DFT results

DFT (r2SCAN) gives YTaO4 in P-4m2 a computed energy band gap of 2.86 eV. Experiment gives YTaO4 (phase not stated) an optical gap of 5.1 eV (undoped, absorption and luminescence spectra).
GW (G0W0 from PBE) gives InAlPAs in Pmm2, orthorhombic a computed energy band gap of 1.50 eV.
mBJ gives InNbO$_{4}$ in Cmmm, orthorhombic a computed energy band gap of 3.09 eV.
PET-OMat-S (machine-learned potential) gives PbSrSn2O6 in P-6m2 (at 1.5 GPa) an average volume per atom of 15.4 Å^3/atom.
DFT-PBE predicts that Ni3N in P6322 (-2% biaxial strain in the (0001) plane) has a density of states within about 0.2 eV of the Fermi energy of 0.622 states/eV per atom, an E$_{strained}$ − E$_{unstrained}$ of 6.953 meV atom⁻¹ and an average in-plane stress (tensile positive) of -5.702 GPa.
DFT (r2SCAN) predicts that CoNiSi in F-43m has a total DOS at the Fermi energy of 1.420 states/eV per atom, a Fermi-surface average of v$_{F}$ of 2.348 10⁵ m/s, a degree of spin polarisation around E$_{F}$ of -69.51 % and a max. atomic spin moment m$_{s}$ of 1.657 Bohr magnetons.
MACE-MPA-0 (machine-learned potential) predicts that GeSnSSe in P4/mmm, tetragonal has a formation enthalpy of -0.27 eV/atom.
rSCAN gives In$_{4}$PbTe$_{3}$ in I4/mcm, tetragonal (remark: doubtful: it includes the strain energy of another functional's geometry) a formation enthalpy of -0.27 eV/atom.
SevenNet-0 (machine-learned potential) gives Ti$_{4}$CrFe$_{2}$Pt in R3m, rhombohedral a bulk modulus of 194 GPa.
DFT-PBE gives eta2-AlCu in C2/m, monoclinic (+1.2% biaxial strain in the (100) plane) a maximum first-shell Al–neighbour separation r$_{max}$ of 3.102 Å and a lattice strain Δd/d$_{0}$ of the (100) planes of -0.786 %.
r²SCAN+SOC predicts that NiAs-type NiBi (-1% uniaxial strain along [0001]) has a density of states within about 0.2 eV of the Fermi energy of 0.666 states/eV per atom, a Fermi-surface average of v$_{F}$ of 5.353 10⁵ m/s, an E$_{strained}$ − E$_{unstrained}$ of 0.505 meV atom⁻¹ and a uniaxial tensile stress (negative in compression) of -0.852 GPa.
DFT-PBE predicts that ordered W$_{0.5}$Mo$_{0.5}$ in Cmmm, orthorhombic has a frequency of the lowest Γ-point optical mode (negative values denote imaginary frequencies) of 138.4 1/cm.